{"formula": "AgCoRhF6", "sg": "#149", "case": "T = 300 K", "xc": "r²SCAN+U", "median group speed of heat-carrying modes in the direction of best heat conduction [km/s]": 1.4, "median phonon lifetime (heat-carrying modes, κ_max direction) [ps]": 4.4}
{"formula": "InGa3N4", "sg": "#8", "xc": "r²SCAN", "remark": "signs depend on the cell's orientation", "electro-optic coefficient r62 [pm/V]": -0.34, "electro-optic coefficient r11 [pm/V]": 0.33, "electro-optic coefficient r53 [pm/V]": 0.27, "electro-optic coefficient r31 [pm/V]": -0.06}
{"formula": "NASICON-type magnesium titanium phosphate", "case": "electrons in the conduction band", "xc": "r²SCAN with spin–orbit coupling", "remark": "The electrons are so heavy that they may hop rather than move in bands, which the calculation assumes", "Seebeck coefficient at 900 K and a carrier concentration of 1e+18 cm⁻³ [μV/K]": -845, "Seebeck coefficient at 900 K and a carrier concentration of 1e+19 cm⁻³ [μV/K]": -647, "Seebeck coefficient at 900 K and a carrier concentration of 1e+20 cm⁻³ [μV/K]": -448, "Seebeck coefficient at 900 K and a carrier concentration of 1e+21 cm⁻³ [μV/K]": -250}
{"formula": "MgRhAsO6", "sg": "#163", "xc": "PBEsol+U", "remark": "without LO-TO splitting", "top zone-centre optical mode [cm^-1]": 673}